Computed values

## GaAl₅Se₄S₂, freestanding sheet
LDA results
mixing enthalpy ΔH_mix with respect to Ga₃Se₂S and Al₃Se₂S in the same 2D structure: -0.883 meV per atom